First-principles data

formula	symmetry	case	method	remark	result
TiGaSi	Cmcm	-	DFT-r2SCAN	-	DOS near E_F (about ±0.2 eV) 0.487 states/eV per atom
Zn2SiGeN4	Pc, No. 7	-	PET-MAD-S 1.6 (machine-learned potential)	-	cell volume per atom 10.8 A^3/atom
L21 MnCo2Sn	-	+3% uniaxial deformation along [110]	SevenNet-l3i5 (machine-learned potential)	-	lowest optical-branch frequency at the BZ center (negative for an imaginary mode) 110.3 cm^-1
CsK2Au3Br6	C2/m	-	DFT-r2SCAN	-	direction-averaged optical dielectric constant 2.396; directionally averaged long-wavelength refractive index 1.548
hexagonal Li3Sb	P63/mmc	-	PBEsol+D3	-	E_f -0.65 eV atom⁻¹
HfPtGe2	P4/nmm, No. 129	using the HfCoGe2 cell parameters	DFT-PBEsol	-	lowest optical-branch frequency at the BZ center (negative for an imaginary mode) 75.67 cm^-1
CsScS2	P63/mmc	-3% uniaxial strain along [1-100]	DFT (LDA)	-	lowest optical-branch frequency at the BZ center (negative for an imaginary mode) 54.17 cm^-1
VFe2ZnN	P4/mmm, No. 123	-	MACE-MPA-0 (machine-learned potential)	not the ground state	elastic modulus C44 50.04 GPa; Poisson's ratio from the Hill-averaged bulk and shear moduli 0.318; longitudinal sound velocity v_l (polycrystalline) 6.293 km/s; polycrystalline transverse sound velocity 3.253 km/s; Θ_D (elastic) 484.2 K
BaCaAu2Bi2	P-3m1	-	DFT (LDA)	-	lowest optical-branch frequency at the BZ center (negative for an imaginary mode) 22.14 cm^-1
MoGeAs	P4/nmm	-	DFT-PBEsol	without LO-TO splitting	highest Γ-point phonon frequency 289 cm^-1
VPtGa	F-43m, No. 216	-	DFT-PBEsol	doubtful: the gap is so narrow that the bands may be inverted	electron effective mass 0.15 m_0
Nb2TaC3	Immm, No. 71	-	PET-MAD-S 1.6 (machine-learned potential)	-	E_f -0.71 eV atom⁻¹